Calculated properties

## monoclinic NaBa2ReN4 [P2_1/m]
r²SCAN + spin-orbit coupling results
valence-band spin splitting: 0.00 meV
valence-band spin-splitting coefficient α: 0.00 eV Å
conduction band spin-splitting energy: 0.00 meV
linear spin-splitting coefficient of the conduction band: 0.00 eV Å